Computed values

the reactant complex of the gas-phase addition MoO2Cl2 + SiH3N(CH3)2 → MoO(N(CH3)2)(SiH3O)Cl2, singlet / ωB97X-D3(BJ) / entropy at 298 K and 1 bar relative to the separated reactants -197.1 J/(mol K) / total Hirshfeld charge on the first reactant's atoms -0.20 e
otherwise clean InN(11-20) surface, reaction C2H5* + H* → C2H6(g) (recombinative desorption) at two bonded surface atoms (In-C2H5 and N-H), periodic surface cell, 1.40 nm² / transition-state theory on RPBE//r2SCAN+rVV10 (remark: r2SCAN+rVV10 missed its lab check on barriers) / log10 of the rate constant of crossing the barrier in s⁻¹ (400 °C) 0.2 / log10 of the rate constant of crossing the barrier in s⁻¹ (550 °C) 2.5 / log10 of the rate constant of crossing the barrier in s⁻¹ (700 °C) 4.1